Within RPBE on r2SCAN geometries, Al on Zr's site in ZrN (Fm-3m) (rich limits set by the pure elements or spontaneous vacancies, ignoring other compounds) (remark: not checked against measurements) is found to have a defect formation energy of dissolved Al, Zr-rich chemical potentials, bulk Al reference of 1.87 eV and a defect formation energy of dissolved Al, N-rich chemical potentials, bulk Al reference of -0.10 eV.

Within r2SCAN+rVV10, one HF molecule in H-free amorphous silicon oxycarbide with 9 at.% C (Si42C10O64 model) (energetically preferred site in one glass model, centered 2.51 Å from the nearest atom of the unperturbed network, closest approach H–O at 1.59 Å) (remark: not checked against measurements; the glass is a bond-switching model; for the intact gas, which may also react with the glass) is found to have a binding energy of the dissolved species in the host (free gas as zero, negative if bound) of -0.61 eV and a ZPE correction to E_sol of 0.08 eV.

Within r2SCAN on r2SCAN+rVV10 geometries, one CO molecule in amorphous SiN:H network in which H makes up 20% of the atoms (Si44N62H26 cell) (energetically preferred site in one glass model, centered 2.11 Å from the nearest atom of the unperturbed network, closest approach C–H at 2.05 Å) (remark: not checked against measurements; the glass is a bond-switching model; for the intact gas, which may also react with the glass) is found to have a binding energy of the dissolved species in the host (free gas as zero, negative if bound) of 0.61 eV.

Within r2SCAN+rVV10, one N2 molecule in ZrO2 in the amorphous state (energetically preferred site in one glass model, centered 2.19 Å from the nearest atom of the unperturbed network, closest approach N–O at 2.28 Å) (remark: not checked against measurements; a learned potential made the glass; for the intact gas, which may also react with the glass) is found to have a binding energy of the dissolved species in the host (free gas as zero, negative if bound) of 1.18 eV and a ZPE correction to E_sol of 0.08 eV.

A tungsten dopant on a molybdenum site (W_Mo) in MoSi2 (I4/mmm) (chemical potentials bounded by the elemental phases or spontaneous vacancy formation, competing compounds not considered) was studied in PBEsol on r2SCAN geometries (remark: not checked against measurements; may not be converged with the cell's size), where its defect formation energy of dissolved W, Mo-rich chemical potentials, bulk W reference equals 0.45 eV and its defect formation energy of dissolved W, Si-rich chemical potentials, bulk W reference equals -1.35 eV.

P trapped at a vacancy of Al in TiAl (P4/mmm) (P next to 8 Ti and 4 Al, including the vacancy's formation, P taken from PH3 with release of H2, removed Al referred to the pure element) was studied in PBEsol on rescaled r2SCAN geometries (remark: not checked against measurements; run without spin, though r2SCAN would give the crystal moments), where its dissolution energy neglecting zero-point vibrations equals -0.79 eV and its impurity solution energy after r2SCAN zero-point correction equals -0.99 eV.

A copper dopant on a niobium site (Cu_Nb) in Nb4N3 (I4/mmm) (lowest-energy inequivalent site) was studied in DFT (r2SCAN) (remark: not checked against measurements), where its E_sol(Cu), μ_Cu = E_bulk(Cu), μ_Nb = E_bulk(Nb) equals 2.38 eV.

Tantalum on a lattice site (Ta_Re) in Re (P63/mmc) was studied in optB86b-vdW on r2SCAN geometries (remark: not checked against measurements), where its E_sol(Ta) vs. bulk Ta equals 0.42 eV.